Simulation summary

When tetragonal KNa2VO4 (I-42m, #121) is calculated with PBEsol (remark: doubtful), the hole conductivity effective mass (directional harmonic mean) is 3.523 m_e.
We ran r²SCAN on orthorhombic Ti2TaNbC4 (Pmmm, #47) and found that its lattice constant a is 3.118 Å, its lattice parameter b is 4.399 Å, its lattice constant c is 6.239 Å, its density ρ is 8.105 g/cm^3 and its mean distance to the closest neighbouring atom is 2.198 Å.
When rhombohedral GeSb2Se2Te2 (R-3m, #166) (+2% biaxial strain in the (10-10) plane) is calculated with optPBE-vdW, the average DOS within approximately ±0.2 eV of the Fermi level is 0.108 states/eV per atom, the strain energy E_s is 5.238 meV atom⁻¹ and the mean in-plane normal stress in the tension-positive convention is 1.424 GPa.
We ran optPBE-vdW on D022 VNi3 and found that its average DOS within approximately ±0.2 eV of the Fermi level is 0.711 states/eV per atom and its mean magnitude of the group velocity on the Fermi surface is 2.630 10⁵ m/s.
When orthorhombic Zn4SSe2Te (Pmm2, #25) is calculated with PET-OMAD-S (machine-learned potential), the Debye temperature from elastic constants is 267.9 K.
When rhombohedral Ba3Lu4O9 (R-3, #148) is calculated with r²SCAN (remark: without LO-TO splitting), the highest-frequency Γ mode without LO–TO splitting is 699 1/cm.
We ran rVV10 on trigonal VSTe (P3m1, #156) (remark: without LO-TO splitting) and found that its highest-frequency Γ mode without LO–TO splitting is 302 1/cm.
When hexagonal HfSiC2 (P6_3mc, #186) is calculated with PBEsol, the lattice constant a is 3.345 Å, the lattice constant c is 10.72 Å, the density ρ is 7.375 g/cm^3 and the mean distance to the closest neighbouring atom is 1.945 Å.